Simulation summary

- hexagonal La2O3 (space group P-3m1), Al on La's site, charge +1, spin 1/2, about Cs symmetry, nucleus: La with 7 O at 2.35 to 2.74 Å, 2.74 Å from the atom with the most spin, mean of 2 alike: DD-PBE0 on HSE06 geometries (remark: the isotropic part lacks core polarization) ¹³⁹La Fermi contact hyperfine coupling -14.9 MHz, anisotropic HF constant b of ¹³⁹La (defined by A∥ = a + 2b) -0.95 MHz